1. monoclinic Co3 F12 Na1 Rb2 (C2/m, monoclinic): r2SCAN maximum local spin moment 3.220 μB